DFT results

[r²SCAN] Li2SiTe3 [Cc]: cell volume per atom = 29.8 A^3/atom
[GGA-PBEsol] Li2RaSiSe4 [I-42m, no. 121]: static ε_r = 9.4
[HSE] LiAgHgSiSe3Te [P1, no. 1]: lattice parameter a = 5.911 Å, lattice constant b = 5.907 Å, unit cell dimension c = 7.297 Å, D_calc = 5.572 g/cc, mean NN distance = 2.441 Å
[r²SCAN] SrTiSi2O7 [Cmcm, no. 63], +0.75% uniaxial strain along [001]: static ε_r = 9.7
[rSCAN] Ca2Zn3 [P-3m1, no. 164]: density of states N(E) averaged over approximately E_F ± 0.2 eV = 0.595 states/eV per atom
[rev-vdW-DF2] Ba4ZnCdAs4 [Cm, no. 8]: hole effective mass (harmonic mean over directions) = 0.212 mₑ
[revTPSS] Ge2Y2S5 [P-3m1, no. 164], on the lattice of Ge2Bi2S5: computed band gap = 0.97 eV
[HSE] Cs2NaIrCl6 [P-3m1, no. 164]: computed band gap = 3.64 eV